Compound	Symmetry	Case	Theory	Calculated band gap E_g [eV]
TiGa4O8	C2/m, no. 12	-	MS-PBEl	2.92
MoF6	Pnma	+1.5% uniaxial strain along [001], other dimensions held	HSE06+D3(BJ)	5.79
Ni6PtW	P4/mmm, no. 123	-	DFT (PBEsol)	0.00
InRbCs2F6	Fm-3m, no. 225	-	SOGGA	5.43
Mn6O	P-31m, no. 162	-2.25% uniaxial strain along [11-20]	vdW-DF3-opt1	0.00
NpAsSe	P4/nmm	-	HSE06 hybrid DFT	0.00
Zn2Hg2MgS5	C2221, no. 20	-	HSE06 hybrid DFT	1.77
GaPt2Ni3	Cmmm, no. 65	-	DFT-LDA	0.00
P2OS2	C2/m, no. 12	-	HSE06+D3	2.13
C2N2O6S2	C2/c, no. 15	-	r²SCAN+D3(BJ)-ATM	4.19
Mg4S2SeTe	I-42m, no. 121	-	HSE06 hybrid DFT	3.13
WTl4O5	I4, no. 79	-	HSE06 hybrid DFT	2.66